formula	space group	system	method	cell volume per atom [Å3/atom]
Rh2AlIn	R-3m	2/2 superlattice	r2SCAN	15.0
Mg2ScN	R-3m	-	r2SCAN	17.6